Calculated properties

## YSc2In2N5 (yttrium scandium indium nitride) [#166]
PBE results
theoretical maximum gap around the Fermi energy: 1.332 eV
theoretical ε(lowest unoccupied) − ε(highest occupied): 1.332 eV